DFT results

bare α-quartz SiO₂(0001) reconstructed into surface Si–O–Si bridges, etch step (*O)2SiF2 + HF(g) + H2O(g) → (*O)SiF3 + *OH + H2O(g) (HF breaking the Si-O back bond, with H2O as the proton's relay; once the site has reacted with 2 HF), supercell cross-section 1.44 nm² by rev-vdW-DF2//r2SCAN+rVV10 (remark: r2SCAN+rVV10 missed its lab check on barriers) → activation barrier (from the adsorbed state) 0.29 eV, transition-state energy (relative to the separated reactants) -0.52 eV, reverse barrier (from the adsorbed products) 0.40 eV